Simulation summary

Crystal  Symmetry  System  Functional  Shortest interatomic distance from Ti in the bulk crystal (charge state +1) [Å]  Löwdin atomic charge on Ti in the bulk (q = +1) [e]
AlN  P63mc  Ti on Al's site at the perfect basal screw dislocation, Burgers vector 1/3⟨11-20⟩, line along ⟨11-20⟩, core structure: shuffle set, in the middle of a six-membered ring, one defect per 12.4 Å of line  r2SCAN  1.92  1.33